Simulation summary

| formula | space group | functional | magnetic moment per atom [μB/atom] |
|---|---|---|---|
| monoclinic ThGe2O6 | C2/m, No. 12 | HSE06 | 0.0 |
| tetragonal Cs2AlVF6 | I4/mmm, No. 139 | r²SCAN | 0.4 |
| tetragonal KNiBr3 | I4/mcm, No. 140 | r2SCAN+rVV10 | 0.0 |
| monoclinic La4InI5 | C2/m, No. 12 | optB86b-vdW | 0.0 |
| cubic In2SnS4 | Fd-3m, No. 227 | r²SCAN | 0.0 |
| rhombohedral KCaF3 | R3c, No. 161 | PBE0 | 0.0 |
| rhombohedral CrI2 | R-3, No. 148 | r2SCAN+rVV10 | 1.3 |
| trigonal TaTl8S | P-3m1, No. 164 | r2SCAN+rVV10 | 0.0 |
| tetragonal KAgTe | I4/mmm, No. 139 | GGA-PBE | 0.0 |
| K3Cu3Sb2 | R-3m | HSE06 | 0.0 |
| tetragonal YOsGe | P4/nmm, No. 129 | r²SCAN | 0.0 |
| LaMg2 | P6/mmm | r²SCAN | 0.0 |
| tetragonal MgNiSb | P4/nmm, No. 129 | r2SCAN+rVV10 | 0.0 |
| tetragonal Rb2Pb2O3 | P4_2/nnm, No. 134 | r2SCAN+rVV10 | 0.0 |
| Cu3AlS4 | Pmn21 | r2SCAN+rVV10 | 0.0 |
| orthorhombic MnTcO3 | Pnma, No. 62 | r2SCAN+U+rVV10 | 0.0 |